Crystal; Space group; Case; experiment; Theory; Result
monoclinic SnGe; C2/m; (001) biaxial strain, ε = +0.75%; -; DFT-PBEsol; "a-axis length 6.224 Å; length of lattice vector b 5.585 Å; cell length c 5.946 Å; ρ_calc 6.975 g/cc; avg. NN distance rNN 2.746 Å; smallest first-neighbour distance of tin 2.860 Å"
tetragonal Si₂N₂O; I4/mmm; at p = 4.5 GPa; Si2N2O (Cmc21) at ambient pressure: density = 2.8 g/cm³ (theoretical (fully dense) density); DFT-PBEsol; "a-axis length 3.452 Å; cell length c 8.951 Å; ρ_calc 3.120 g/cc; avg. NN distance rNN 1.703 Å; Si-site bond length averaged over the 5 nearest neighbours 1.791 Å"
orthorhombic HfTiSi₄; Amm2; +2% strain applied along the [001] axis; -; DFT-PBEsol; "a-axis length 3.588 Å; length of lattice vector b 3.566 Å; cell length c 14.16 Å; ρ_calc 6.210 g/cc; avg. NN distance rNN 2.517 Å; smallest first-neighbour distance of titanium 2.590 Å"
monoclinic LiBiI₄; C2/m; -; -; PBE+D3(BJ); "a-axis length 13.92 Å; length of lattice vector b 4.270 Å; cell length c 7.391 Å; ρ_calc 5.533 g/cc; avg. NN distance rNN 2.996 Å; β angle of the conventional unit cell 98.65 deg"